First-principles data

r2SCAN meta-GGA predicts that HfZr<sub>3</sub>C<sub>2</sub>Si<sub>2</sub> in Pm has a Zr–neighbour distance averaged over the 7 closest atoms of 2.635 Å and a Hf–neighbour distance averaged over the 7 closest atoms of 2.646 Å.
GGA-PBEsol gives ordered Hf<sub>0.25</sub>Zr<sub>0.75</sub>O<sub>2</sub> in P1 a Zr–neighbour distance averaged over the 7 closest atoms of 2.156 Å.
GGA-PBE predicts that HfZrTi<sub>2</sub>O<sub>8</sub> in Pm has a Zr–neighbour distance averaged over the 7 closest atoms of 2.171 Å and a Hf–neighbour distance averaged over the 7 closest atoms of 2.162 Å.
GGA-PBE gives ordered Zr<sub>0.5</sub>Ti<sub>0.5</sub>O<sub>2</sub> in Pc a Zr–neighbour distance averaged over the 7 closest atoms of 2.169 Å.